Calculated properties

## Ca1 Cr1 O4 (I4₁/amd, #141)
r²SCAN+rVV10 results
bulk elastic modulus: 85 GPa
experimental value: bulk modulus = 103.7 GPa

## CdCl2-type NiO₂
r²SCAN+U results
bulk elastic modulus: 65 GPa

## Bi1 Gd12 Nb3 O28 (C2/m, #12)
HSE06 results
computed band gap including spin-orbit coupling: 3.33 eV

## Zn(C2H7ON4)(PO4) (P21/c)
r²SCAN+rVV10 results
formation energy per atom: -1.0 eV atom⁻¹